{"compound": "Ta2MnRh9", "space_group": "P4/mmm", "method": "r²SCAN", "resistivity–mean free path product along the worst axis [×10⁻¹⁶ Ω m²]": 12.9, "degree of spin polarization of the current [%]": -11}
{"compound": "HfCu4Si2", "space_group": "P4_2/mnm, tetragonal", "method": "r²SCAN", "resistivity–mean free path product along the worst axis [×10⁻¹⁶ Ω m²]": 16.7}
{"compound": "ScV2Ru5B2", "space_group": "Cmmm", "method": "r²SCAN", "resistivity–mean free path product along the worst axis [×10⁻¹⁶ Ω m²]": 38.4}
{"compound": "La3Mg2Pt3In", "space_group": "Amm2, orthorhombic", "method": "r²SCAN", "resistivity–mean free path product along the worst axis [×10⁻¹⁶ Ω m²]": 34.5}